Computed values

Ba2CaP2 [#14] was studied in G0W0 from r²SCAN, before the exciton, where its theoretical QP gap Eg (G₀W₀, no e–h interaction) equals 2.47 eV.